DFT results

bare amorphous InGaZnO4, surface Zn atom (bonded to 4 O; 1.7 Å below the adsorbate-free surface's top heavy atom) beside intact adsorbed SiH3(NiPr2), coverage 0.86 per nm²; r2SCAN on r2SCAN+rVV10 geometries (remark: one small patch, and a learned potential made the glass; partly dissociated, with a bond stretched by over 18%; at best metastable, as a reacted form is lower; a bond of the surface opens); Bader charge of Zn (ground state): 1.31 e; Bader charge of Zn (with the core hole, counting its charge): 1.90 e
bare wurtzite ZnO(10-10), surface Zn atom (bonded to 3 O, and to Cl of the adsorbate; level with the adsorbate-free surface's top heavy atom; one of 3 alike) beside the adsorbed product of the step MoO2Cl* → MoO2* + Cl* (earlier: MoO2Cl2 dissociates at its bond to Cl), coverage 0.75 per nm²; r2SCAN on r2SCAN+rVV10 geometries (remark: the product may have lower forms); Bader charge of Zn (ground state): 1.27 e; Bader charge of Zn (with the core hole, counting its charge): 1.83 e; range of the initial-state Zn 2p3/2 shifts over the like atoms (highest less lowest): 0.27 eV
Ru in Fm-3m, Zn on Ru's site at the intrinsic stacking fault on (111); r2SCAN (VASP); Bader charge of Zn (on the site nearest the fault plane): 0.3 e; shortest Zn-Ru distance (on the site nearest the fault plane): 2.683 Å; displacement of Zn off its site (on the site nearest the fault plane): 0.06 Å; Bader charge of Zn (far from the fault): 0.3 e; shortest Zn-Ru distance (far from the fault): 2.717 Å; displacement of Zn off its site (far from the fault): 0.00 Å